{"formula": "Mo2 S8 Ti1 W1", "sg": "Imm2, No. 44", "case": "neutral tungsten-on-molybdenum antisite (W_{Mo}), 24 atoms/cell", "xc": "LDA", "density of electronic states g(E) within roughly 0.4 eV on either side of the Fermi level [states/eV per atom]": 0.295}
{"formula": "N2 Ti1 V2 W1(1 0 0) surface", "sg": "Imm2, No. 44", "case": "film thickness 5.9 Å", "xc": "HSE12", "WF [eV]": 3.85}
{"formula": "Al3 Au1 Pt2 Zr3", "sg": "P31m, No. 157", "xc": "BLYP", "density of electronic states g(E) within roughly 0.4 eV on either side of the Fermi level [states/eV per atom]": 0.555}
{"formula": "Au2 Ga1 Sc1 Zn2", "sg": "P-3m1, No. 164", "xc": "PBEsol", "remark": "without LO-TO splitting", "top zone-centre optical mode [cm^-1]": 231}
{"formula": "Hf2 S5 Te1 Zr1", "sg": "P1, No. 1", "xc": "HSE06+D3", "calculated band gap [eV]": 1.41}
{"formula": "Mo1 Nb11(0 1 0) surface", "sg": "Cmmm, No. 65", "case": "film thickness 13.8 Å", "xc": "HSE03", "calculated band gap [eV]": 0.00}
{"formula": "Li2 Mn1 S4 Sc1", "sg": "P2/m, No. 10", "case": "titanium replacing scandium (Ti_{Sc}), site fraction 1/4", "xc": "PBEsol+DMFT", "largest long-lived d-shell local moment in the paramagnetic state [Bohr magnetons]": 4.055, "maximum equal-time d-shell moment [Bohr magnetons]": 4.161}
{"formula": "CoPt5Ni4", "sg": "P4/mmm", "case": "(110) surface, 3.8 Å film", "xc": "HSE06", "remark": "doubtful: it includes the strain energy of another functional's geometry", "surface formation energy [J/m2]": 2.00}
{"formula": "Y2IrNi3As4", "sg": "P-4m2", "xc": "PBEsol", "density of electronic states g(E) within roughly 0.4 eV on either side of the Fermi level [states/eV per atom]": 0.490}
{"formula": "Ag1 Au5", "case": "(10-10)-cut slab, ~9 Å thick ({11-20} of the parent hexagonal lattice), outermost Au replaced by Cu", "xc": "PBEsol", "WF [eV]": 4.58}
{"formula": "S4 Sn1 Zr1", "case": "neutral zirconium vacancy (V_{Zr}) in a sheet, 36 atoms/cell", "xc": "HSE12s", "calculated largest energy gap near the Fermi level [eV]": 2.198, "calculated energy gap between occupied and unoccupied states [eV]": 2.198}
{"formula": "MnAuAg", "sg": "I4mm", "case": "(100) surface, 8.3 Å film", "xc": "r²SCAN", "density of electronic states g(E) within roughly 0.2 eV on either side of the Fermi level [states/eV per atom]": 0.421, "degree of spin polarisation around E_F [%]": -34.63, "largest atomic spin magnetic moment [Bohr magnetons]": 4.333}
{"formula": "Ag1 Cu2 In2 Ni1(11-20) surface", "sg": "P3m1, No. 156", "case": "film thickness 8.8 Å", "xc": "HISS", "density of electronic states g(E) within roughly 0.2 eV on either side of the Fermi level [states/eV per atom]": 0.331}
{"formula": "V2AuS4", "sg": "Imm2", "case": "(110) surface, 15.3 Å film", "xc": "PBEsol", "surface formation energy [J/m2]": 1.07}
{"formula": "SrNiF6", "sg": "R-3m", "case": "(11-20) surface, 7.1 Å film", "xc": "r²SCAN", "calculated minimum direct band gap [eV]": 2.194}
{"formula": "As2 Rb3", "sg": "C2/c, No. 15", "case": "neutral interstitial lithium (Li_{i}), 30 atoms/cell", "xc": "PBEsol", "density of electronic states g(E) within roughly 0.4 eV on either side of the Fermi level [states/eV per atom]": 0.734}
{"formula": "Ga1 Ru2 W1(1 1 0) surface", "sg": "P4/mmm, No. 123", "case": "film thickness 8.4 Å", "xc": "HSE06", "calculated band gap [eV]": 0.00}
{"formula": "In5 Sn3", "sg": "P4/mmm, No. 123", "case": "neutral indium vacancy (V_{In}) (site 2 of 3), Sn-rich limit, 32-atom supercell", "xc": "PET-OMAD-S (machine-learned potential)", "remark": "doubtful: it relaxed to a cell whose proportions differ from the given one's by over 8%", "E_f [eV]": 0.40}
{"formula": "MgCdTe2", "sg": "P1", "case": "Ga substituting for Cd (site 1 of 2), 1 in 8", "xc": "r²SCAN", "lattice constant a [Å]": 4.612, "unit-cell parameter b [Å]": 7.962, "c-axis lattice parameter [Å]": 7.980, "average distance from the dopant site to its 4 nearest neighbors [Å]": 2.818, "volume change per atom [%]": 0.071}
{"formula": "Sr2PtZn", "sg": "Amm2", "xc": "r2SCAN-L", "remark": "doubtful: it includes the strain energy of another functional's geometry", "formation enthalpy [eV per atom]": -0.64}
{"formula": "Ag1 Al4 Ni3", "sg": "Im-3m, No. 229", "xc": "HSE06", "density of electronic states g(E) within roughly 0.4 eV on either side of the Fermi level [states/eV per atom]": 0.291, "formation energy referenced to the Pm-3m phases of NiAl and AgAl [meV per atom]": 59.40}
{"formula": "Cl6 Cs1 Mn1 V1", "sg": "P312, No. 149", "xc": "PBEsol", "softest optical mode frequency at q = 0 (negative if unstable) [cm^-1]": 44.00}
{"formula": "CsAlH2", "sg": "Cmcm", "case": "(100) surface, 5.9 Å film", "xc": "PBEsol", "calculated minimum direct band gap [eV]": 0.744}
{"formula": "Ba2 C1 I2 N2", "sg": "C2/m, No. 12", "xc": "PBEsol", "S-wave velocity of the polycrystalline material [km s⁻¹]": 1.389, "Debye temperature (elastic) [K]": 152.2}
{"formula": "TaRh2", "sg": "Cmmm", "case": "(100) surface, 3.9 Å film", "xc": "PBEsol", "surface formation energy [J/m2]": 2.86}
{"formula": "YScInN3", "sg": "P4/nmm", "xc": "HSE06", "average electron effective mass [m_e]": 0.39}
{"formula": "Cr1 Mo4 W4(1 1 0) surface", "sg": "Fmmm, No. 69", "case": "film thickness 8.0 Å", "xc": "vdW-DF2", "WF [eV]": 4.41}
{"formula": "Ag2 Ge1 Sn1 Te4", "sg": "Fmm2, No. 42", "case": "neutral silver-on-germanium antisite (Ag_{Ge}), 32-atom cell, chemical potentials of the pure elements", "xc": "r²SCAN", "E_f [eV]": 0.27}
{"formula": "Hg2 S2 Se1 Sn4 Te3", "sg": "Pm, No. 6", "xc": "PBEsol", "V/N [Å³/atom]": 29.2}
{"formula": "Ba1 Pt3", "sg": "C2/m, No. 12", "case": "neutral platinum vacancy (V_{Pt}) (site 2 of 3), 36 atoms/cell", "xc": "r²SCAN", "density of electronic states g(E) within roughly 0.4 eV on either side of the Fermi level [states/eV per atom]": 0.517}
{"formula": "Al1 Mg2 Na1 Se4(1 0 0) surface", "sg": "I-42m, No. 121", "case": "film thickness 12.6 Å", "xc": "r²SCAN", "E_vac − E_CBM [eV]": 3.71}
{"formula": "WFe4Zn", "sg": "F-43m", "case": "neutral Zn vacancy, 24-atom cell", "xc": "r²SCAN", "mean radial displacement of the defect's first coordination shell (positive outward) [Å]": -0.019, "maximum host-atom displacement [Å]": 0.034}